First-principles data

We ran DD-PBE0 on the O-site N dopant in a-InGaZnO4 (at a host O position coordinated by Ga (1.92 Å), Zn (2.00 Å), Ga (2.11 Å) and In (2.25 Å) before substitution) (remark: a learned potential made the glass; not checked against measurements, and a related check on crystals missed; one site in one model; includes a lasting rearrangement of the glass) and found that its ΔE_rxn of O vacancy filling (½N2 reference, charge 0 → -1, EF = EC, negative when favored) is -1.12 eV and its ΔE_rxn of O vacancy filling (½N2 reference, charge +2 → -1, EF = EC, negative when favored) is -1.54 eV.
We ran DD-PBE0 on Cl_O in amorphous In-Ga-Zn-O (In:Ga:Zn = 5:1:3) (O site, original bond lengths 2.10 Å (Zn) and 2.10, 2.12, 2.33 Å (In)) (remark: a learned potential made the glass; not checked against measurements; one site in one model; includes a lasting rearrangement of the glass) and found that its ΔE_rxn of O vacancy filling (½Cl2 reference, charge 0 → +1, EF = EC, negative when favored) is -1.75 eV and its ΔE_rxn of O vacancy filling (½Cl2 reference, charge +2 → +1, EF = EC, negative when favored) is -1.97 eV.
We ran r2SCAN meta-GGA on amorphous gallium zinc oxide (1:1 Ga:Zn) with one O replaced by Cl (avg. over sites) (remark: a learned potential made the glass; not checked against measurements) and found that its ΔE_rxn of O vacancy filling (½Cl2 reference, charge 0 → +1, EF = EC, negative when favored) is -2.04 eV and its ΔE_rxn of O vacancy filling (½Cl2 reference, charge +2 → +1, EF = EC, negative when favored) is -2.78 eV.
When amorphous indium gallium oxide (1:5 In:Ga) with one O replaced by F (O site originally coordinated by two Ga at 1.84 and 1.87 Å and one In at 2.09 Å) is calculated with DD-PBE0 (remark: a learned potential made the glass; not checked against measurements; one site in one model; includes a lasting rearrangement of the glass), the ΔE_rxn of O vacancy filling (½F2 reference, charge 0 → +1, EF = EC, negative when favored) is -4.23 eV.
When amorphous indium gallium oxide (1:2 In:Ga) with one O replaced by F (averaged over 3 sites where the replaced O was coordinated by 2 In and 1 Ga) is calculated with HSE06 hybrid DFT (remark: a learned potential made the glass; not checked against measurements), the ΔE_rxn of O vacancy filling (½F2 reference, charge +2 → +1, EF = EC, negative when favored) is -5.21 eV.
When F on O's site in amorphous In-Ga-Zn oxide (In:Ga:Zn = 1:1:2) (at an O site originally bonded to In at 2.04 Å, Zn at 2.07 Å, Zn at 2.10 Å, In at 2.17 Å) is calculated with HISS (remark: a learned potential made the glass; not checked against measurements; one site in one model), the ΔE_rxn of O vacancy filling (½F2 reference, charge 0 → +1, EF = EC, negative when favored) is -4.15 eV.